Simulation summary

reaction Cu(CH3CH(CH2)CH3)* + H* → Cu* + CH3CH(CH3)CH3* on Al/Cu-terminated θ-CuAl2(101) / RPBE//rev-vdW-DF2 (remark: a bond is so stretched that an adsorbate may be little more than its pieces; the barrier may be far too high, as the path may not begin at the reactant's lowest pose; the path may not begin at the reactant's pose) / activation energy relative to the separately adsorbed reactants 0.91 eV
surface reaction RuCl4* + H* ⟶ RuCl3* + HCl* on the Al/Ru-terminated RuAl(110) slab / optB88-vdW//rev-vdW-DF2 (remark: the same calculation in rev-vdW-DF2 missed its lab check; only an estimate, as no saddle converged) / activation energy relative to the separately adsorbed reactants 2.35 eV
elementary step CH$_3$NC(CH$_3$)O* + O* → CH$_3$C(O)NCH$_2$* + OH* on Co(0001) / RPBE//rev-vdW-DF2 / activation energy relative to the separately adsorbed reactants 1.39 eV
the reaction HfCpNCl2* + H* → HfCpNCl* + HCl* on Hf/N-terminated HfN(100) / rev-vdW-DF2 (remark: this method missed its lab check; freeing the products takes more than this barrier; only an estimate, as no saddle converged; a reactant or product has no intact minimum) / activation energy relative to the separately adsorbed reactants 1.98 eV
SiH$_4$* + I* -> SiH$_3$* + HI* step on the Si-terminated Mo$_5$Si$_3$(110) slab / RPBE//rev-vdW-DF2 (remark: the barrier may be too low, as DFT didn't follow the whole path; a much lower path may exist) / activation energy relative to the separately adsorbed reactants 2.19 eV
reaction ZrCp2Cl2* + AlH3* → ZrCp2Cl* + AlH3Cl* on Al-terminated D023-ZrAl3(110) / RPBE//rev-vdW-DF2 / activation energy relative to the separately adsorbed reactants 1.09 eV
reaction (MeCp)* + O* → cyclo[C(CH$_2$)CHCHCHCH]* + OH* on Rh(100) / RPBE//rev-vdW-DF2 / activation energy relative to the separately adsorbed reactants 0.84 eV
reaction Ir(EtCp)(cod)* + O* → Ir(cyclo[C(CHCH3)CHCHCHCH])(cod)* + OH* on Ir(211) precovered with 7.7 O per nm², 1.82 nm² cell, cod: 1,5-cyclooctadiene / r2SCAN+rVV10//rev-vdW-DF2 (remark: the same calculation in rev-vdW-DF2 missed its lab check on clean surfaces' barriers) / activation energy relative to the separately adsorbed reactants 0.87 eV